DFT results

compound & space group & system & theory & remark & result & experiment \\
\hline
Cu2ZnGeS4 & Ama2 & -3% biaxial strain in the (001) plane & HSE06 & doubtful: the cell may not be fully relaxed & calculated band gap 1.54 eV & unstrained Cu2ZnGeS4 (wurtz-stannite, Pmn21): band gap = 2.25 eV (direct) \\
Ga4Au3PdBa2 & P-4m2, No. 115 & - & HSE06 & - & calculated band gap 0.00 eV & - \\
RhScLiSb & F-43m, No. 216 & - & HSE06 & without LO-TO splitting & ω_max(Γ) 380 cm^-1 & - \\
CdAu2GeS4 & Pmn21, No. 31 & - & HSEsol & - & calculated band gap 1.94 eV & - \\
AlFeRu2 & Fm-3m, No. 225 & - & r2SCAN & not the ground state & N(E) within ~0.2 eV of EF 0.693 states/eV per atom; Fermi-surface average of vF 3.540 10⁵ m/s; spin polarisation near the Fermi level 61.47 %; Voigt–Reuss–Hill shear modulus 131.5 GPa; E_Hill 332.0 GPa; elastic stiffness constant C11 360.7 GPa & - \\
ordered Sn0.5625Si0.4375 & P3m1, No. 156 & under biaxial strain of +0.75% in the (0001) plane & GFN1-xTB (tight binding) & - & average volume per atom 28.4 Å³ per atom & - \\
VLiNa2H6 & Fm-3m, No. 225 & - & PET-OMat-S (machine-learned potential) & - & bulk modulus B 35 GPa & - \\
ordered Ga0.5Al0.5N & Cm, No. 8 & - & r2SCAN & - & calculated band gap 3.47 eV & - \\